{"formula": "TiPdAuGa", "sg": "F-43m", "xc": "r2SCAN", "distance between the nearest palladium and gallium atoms [Å]": 2.73, "distance between the nearest titanium and gold atoms [Å]": 2.73, "distance between the nearest titanium and palladium atoms [Å]": 2.73}
{"formula": "Sr2InRhO6", "sg": "Fm-3m", "xc": "r2SCAN", "calculated E_CBM − E_VBM in the gapped spin channel [eV]": 1.39}